First-principles data

| Crystal | Case | Theory | Remark | Result |
|---|---|---|---|---|
| clean (-111) face of ZrO$_{2}$ in the monoclinic phase | F atom (in F5W; bonded to W; 1.3 Å above the adsorbate-free surface's top heavy atom) of reacted WF6 (split into F5W (on O and Zr) and F (on Zr)), surface coverage 0.75 nm⁻² | PBEsol ΔSCF on r2SCAN+rVV10 geometries | its lab check passed, but had no case like this; other products may be lower | binding energy E$_{b}$ of the fluorine 1s level with respect to the vacuum level of the surface without adsorbates (calibrated to one measured line) 690.50 eV |
| fully oxygen-covered TiN(111), with the O adatoms extending the N sublattice and a third of them carrying H | F atom (bonded to Ti of the surface; one of 2 alike) of reacted SF6 (split into F4S (with no bond to the surface) and 2 × F (on Ti)), surface coverage 1.08 nm⁻² | r2SCAN ΔSCF on r2SCAN+rVV10 geometries | its lab check passed, but had no case like this; an idealized termination; other products may be lower | F 1s XPS peak position on a Fermi-referenced binding-energy scale calibrated with one measured line 684.75 eV |